Simulation summary

PBEsol gives CuGaAl4O8 (space group F-43m) a density of states N(E) averaged over approximately E$_{F}$ ± 0.4 eV of 0.059 states/eV per atom.
PBEsol gives Co$_{2}$PtNi (space group Pmmm) a density of states N(E) averaged over approximately E$_{F}$ ± 0.4 eV of 1.150 states/eV per atom, a degree of spin polarisation around E$_{F}$ of -63.50 %, a modulus of rigidity (Hill average) of 121.4 GPa, a VRH Young's modulus of 312.4 GPa, a highest spin magnetic moment among all atomic sites of 1.772 μ_B and a Poisson's ratio (Voigt–Reuss–Hill average) of 0.287.
LAK gives Hf3Zr3N4 (space group Cm) a density of states N(E) averaged over approximately E$_{F}$ ± 0.4 eV of 0.500 states/eV per atom.
PBEsol predicts that a neutral Pd vacancy in L10 PdPt (space group P4/mmm) (32-atom cell) has a density of states N(E) averaged over approximately E$_{F}$ ± 0.4 eV of 1.467 states/eV per atom.
revTPSS gives NbW2SnS8 (space group P-6m2) a density of states N(E) averaged over approximately E$_{F}$ ± 0.4 eV of 0.234 states/eV per atom.
LAK gives FeCo$_{3}$Ni$_{4}$B$_{4}$ (space group Amm2) a density of states N(E) averaged over approximately E$_{F}$ ± 0.4 eV of 0.596 states/eV per atom, a degree of spin polarisation around E$_{F}$ of -48.86 % and a highest spin magnetic moment among all atomic sites of 2.916 μ_B.
PBE gives a neutral nitrogen vacancy (site 4 of 4) in CrMoN$_{2}$ (space group P3m1) (32 atoms/cell) a density of states N(E) averaged over approximately E$_{F}$ ± 0.4 eV of 0.550 states/eV per atom.
SCAN predicts that WVO$_{4}$ (space group P2$_{1}$) has a density of states N(E) averaged over approximately E$_{F}$ ± 0.4 eV of 0.390 states/eV per atom.
LDA gives titanium-site hafnium in TiW (space group Cmmm) (doped with 6.25% hafnium) a density of states N(E) averaged over approximately E$_{F}$ ± 0.4 eV of 1.193 states/eV per atom.
rSCAN gives tin-site indium in a sheet of SnTiSe$_{4}$ (doped with 25% indium) a density of states N(E) averaged over approximately E$_{F}$ ± 0.4 eV of 0.265 states/eV per atom.
PBE predicts that zinc-site gold in Ag$_{2}$Zn (space group I4/mmm) (1 out of 9) has a density of states N(E) averaged over approximately E$_{F}$ ± 0.4 eV of 0.266 states/eV per atom.
PBE+D3(BJ) predicts that a neutral lithium vacancy (site 2 of 2) in Li$_{2}$Zn (space group Cm) (27 atoms/cell) has a density of states N(E) averaged over approximately E$_{F}$ ± 0.4 eV of 0.389 states/eV per atom.
r2SCAN predicts that TiVO$_{4}$ (space group Pc) has a density of states N(E) averaged over approximately E$_{F}$ ± 0.4 eV of 0.289 states/eV per atom, a degree of spin polarisation around E$_{F}$ of 99.58 % and a highest spin magnetic moment among all atomic sites of 0.793 μ_B.
LDA gives Ba$_{4}$BiSb (space group I4mm) a density of states N(E) averaged over approximately E$_{F}$ ± 0.4 eV of 0.654 states/eV per atom.
r2SCAN predicts that C15 MgZn$_{2}$ has a density of states N(E) averaged over approximately E$_{F}$ ± 0.4 eV of 0.248 states/eV per atom.
r2SCAN gives Ge substituting for Si in Y5Si3 (space group P63/mcm) (1 in 12) a density of states N(E) averaged over approximately E$_{F}$ ± 0.4 eV of 0.550 states/eV per atom.